r2SCAN+rVV10 predicts that MoS in Pnma has a density of 7.35 g/cm³, an energy above competing phases of 220 meV/atom, a cohesive energy of 5.06 eV/atom and a states at Fermi level of 0.74 per eV per atom.
r2SCAN+rVV10 gives ScAlZrSe5 in P3m1 a formation energy of -1.50 eV per atom.
r2SCAN+U predicts that CuO in Pbam has a theoretical least direct gap of 1.04 eV.
r2SCAN+rVV10 gives SiSe2 in P2_1/c a formation energy of -0.50 eV per atom. When SiSe2 (phase not stated) is measured, the formation enthalpy is -177.6 kJ/mol (single crystal, 298.15 K, fluorine combustion calorimetry).
r²SCAN gives BaLaO2 in C2/m a volume of 23.2 Å³ per atom.
r2SCAN+U gives Cr2GeO5 in Cmcm a density of 4.95 g/cm³ and an energy above competing phases of 91 meV/atom.
HSE gives PbMgO(CO3) in Pnma a volume of 13.1 Å³ per atom.
r²SCAN predicts that CaScO2 in R-3m has a theoretical band gap of 0.00 eV.
r²SCAN gives WBe2 in P6/mmm a density of 11.02 g/cm³, an energy above competing phases of 202 meV/atom, a cohesive energy of 5.30 eV/atom and a states at Fermi level of 0.21 per eV per atom. Experimentally, WBe2 (P63/mmc) has a density of 10.744 g/cm³ (X-ray density).
HSE gives Mn13O16(PO4)2 in I4_122 a volume of 10.6 Å³ per atom.
r²SCAN gives Si2O3Se(001) surface in Ima2 a surface energy of 0.98 J/m².
HSE predicts that CaLu6SnO12 in R3 has a theoretical band gap of 5.40 eV.
r²SCAN predicts that La3Rh3Sb4 in I-43d has a volume of 24.7 Å³ per atom.
r²SCAN predicts that Y3MnC4 in Immm has a net magnetic moment of 0.00 μB per atom.
r²SCAN predicts that SrAg2Se2 in I4_1/amd has a formation energy of -0.99 eV per atom.
r²SCAN predicts that LiMgMoN3 in Cc has a density of 3.71 g/cm³, an energy above competing phases of 105 meV/atom and a cohesive energy of 4.69 eV/atom.
r²SCAN gives Zr2Fe in I4/mcm (no spin) a formation energy of 0.05 eV per atom.
r²SCAN predicts that ZrVGe2 in Pbam (remark: the magnetic order is undecided) has a largest atomic moment of 1.06 μB, a magnetisation of 0.00 T and a size of the spin polarisation at Fermi level of 0.00 %.
r²SCAN predicts that Ni3Mo2N4 in R-3m has a formation energy of -0.23 eV per atom.
r²SCAN gives Nb12MoSn3 in Pmmm a shear modulus of 68 GPa and a Young's modulus of 181 GPa.
r²SCAN predicts that Mn3Co2Ge5 in P3m1 has a density of 6.60 g/cm³, an energy above competing phases of 71 meV/atom, a cohesive energy of 3.96 eV/atom and a states at Fermi level of 0.29 per eV per atom.
r²SCAN predicts that Fe2AlSn in P4/nmm has a density of 6.58 g/cm³, an energy above competing phases of 111 meV/atom, a cohesive energy of 4.10 eV/atom and a states at Fermi level of 0.58 per eV per atom.
r²SCAN gives AlPO4 in P222_1 a density of 2.35 g/cm³, an energy above competing phases of 247 meV/atom and a cohesive energy of 5.67 eV/atom. In the lab, AlPO4 (rhombohedral) shows a density of 2.56 g/cm³ (298 K).
r²SCAN predicts that BaSnSb2S6 in C2/c has a formation energy of -0.77 eV per atom.